Simulation summary

crystal & case & method & remark & stable charge state across the Si$_{0.25}$Ge$_{0.75}$ band gap [e] \\
\hline
Ge dangling bond (backed by two Si and one Ge) with added OH near the interface of SiO2 on relaxed Si0.25Ge0.75(001) & z = 0.9 Å into Si$_{0.25}$Ge$_{0.75}$, with z = 0 at interface 1 & TASK & one site in one model; shallow levels aren't counted; a lower structure may be missing & 0.00 \\